DFT results

formula & space group & theory & cell volume per atom [Å3/atom] \\
\hline
CoInS2 & P63/mmc & PBEsol & 18.1 \\
MoTi2N3 & Immm & PBEsol & 9.5 \\